Computed values

1. TaAt4 [C2/m]: PET-MAD-S 1.6+D3(BJ) (machine-learned potential) ΔH_f -0.45 eV atom⁻¹